With r²SCAN on r²SCAN+rVV10 geometries, we obtain for a surface Zr atom (bonded to 6 O, and to Cl of the adsorbate; 1.0 Å below the adsorbate-free surface's top heavy atom; one of 2 alike) beside intact adsorbed MoO2Cl2 on bare monoclinic-phase ZrO2 (-111) substrate (coverage 0.75 × 10¹⁴ cm⁻²) (remark: at best metastable, as a reacted form is lower) a Zr Bader charge (ground state) of 2.62 e, a final-state Bader charge of Zr, including the core-hole charge of 2.65 e and a range of initial-state Zr 3d5/2 core-level shifts among like atoms (max − min) of 0.12 eV.

With DFT (r2SCAN), we obtain for Sr on Hf's site in HfZrO4 [Pc] (polar orthorhombic phase, Hf and Zr in alternate (001) planes, charge -2, atom: Zr with 7 O at 1.99 to 2.36 Å, 3.7 Å from the defect) a net Bader charge on Zr in the ground state of 2.65 e and a shift in the QTAIM atomic charge of Zr from its value in the defect-free crystal of -0.02 e.

Calculations on C on O's site next to Zr on Si's site in α-quartz SiO2 [P3221] (charge +2, atom: Zr with 5 O at 1.88 to 2.57 Å and 1 C at 2.24 Å, part of the defect) with DFT (r2SCAN) yield a net Bader charge on Zr in the ground state of 2.52 e.